{"formula": "fluorite-type CoSi₂", "sg": "Fm3̄m, No. 225", "case": "-1.5% isotropic strain within the (111) plane", "xc": "SevenNet-l3i5 (machine-learned potential)", "remark": "without LO-TO splitting", "ω_max(Γ) [cm-1]": 311}
{"formula": "ordered Ba₀.₅Ca₀.₅Mg₂As₂", "sg": "P2/m, No. 10", "case": "-1.6% isotropic strain within the (001) plane", "xc": "DFT-PBEsol", "remark": "without LO-TO splitting", "ω_max(Γ) [cm-1]": 310}
{"formula": "ZrSnSe₄", "sg": "P2/m, No. 10", "xc": "optB88-vdW", "remark": "without LO-TO splitting", "ω_max(Γ) [cm-1]": 231}
{"formula": "TaWCo₆", "sg": "P6̄m2, No. 187", "xc": "PET-OMat-S (machine-learned potential)", "remark": "without LO-TO splitting", "ω_max(Γ) [cm-1]": 289}
{"formula": "Eu₂AgCuAs₂", "sg": "P6̄m2, No. 187", "xc": "MACE-MPA-0 (machine-learned potential)", "remark": "without LO-TO splitting", "ω_max(Γ) [cm-1]": 211}
{"formula": "Ga₃PSb₂", "sg": "Imm2, No. 44", "case": "-3.6% isotropic strain within the (010) plane", "xc": "MACE-MPA-0 (machine-learned potential)", "remark": "without LO-TO splitting", "ω_max(Γ) [cm-1]": 353}
{"formula": "Sn2SSe", "sg": "Pmn21", "xc": "rVV10", "remark": "without LO-TO splitting", "ω_max(Γ) [cm-1]": 240}
{"formula": "Ga₃PAs₂", "sg": "Imm2, No. 44", "case": "-2.25% uniaxial deformation along [001], cell otherwise fixed", "xc": "PET-OMAD-S (machine-learned potential)", "remark": "without LO-TO splitting", "ω_max(Γ) [cm-1]": 361}